{"compound": "WMoS3Se", "system": "2D sheet", "method": "r2SCAN", "remark": "doubtful", "electron affinity [eV]": 3.73}